Simulation summary

- TlInCd2F4Cl2 (space group No. 107), at 1 gigapascals: DFT-r2SCAN volume 20.7 Å³/atom
- LuOsH6 (space group No. 166): DFT-r2SCAN density 9.487 g/cm³, mean distance to the nearest neighbour 1.775 Å, lattice constant a 4.432 Å, lattice constant c 11.46 Å, mean distance from the Lu site to its 12 nearest neighbours 2.428 Å
- WSi5C6 (space group No. 156): HISS (remark: without LO-TO splitting) highest zone-center phonon frequency 958 cm-1
- RuIr5 (space group No. 65), +3% biaxial strain parallel to (001): DFT-HSE06 lowest optical phonon at the zone centre (negative if imaginary) 94.36 cm⁻¹